With BEEF-vdW, we obtain for trigonal PtSn₂Te₆ (P3̄m1, trigonal) a C33 of 23.33 GPa, a C44 of 5.47 GPa and a Poisson's ratio (Hill) of 0.331.